DFT results

We ran EAM (force field) on FeNiPt₂ (P4/mmm) ((001) plane strained biaxially by +1.5%, remaining dimensions unchanged) and found that its energy relative to the unstrained cell is 8.007 meV/atom and its mean in-plane stress, positive in tension is 6.551 GPa. We ran PET-OMat-S (machine-learned potential) on Sc2CoRh3Sn2 (Fmmm) (+3% uniaxial strain along [100]) and found that its energy relative to the unstrained cell is 5.129 meV/atom and its uniaxial stress, positive in tension is 3.357 GPa.